Computed values

| compound | symmetry | functional | bulk modulus [GPa] |
|---|---|---|---|
| trigonal GaTaHfC | P-3m1 | DFT (PBEsol) | 177 |